Crystal & Space group & System & Functional & E_vac − EF [eV] \\
\hline
Sc2RhGa8 & P4/mmm & (113) surface & r2SCAN & 4.4 \\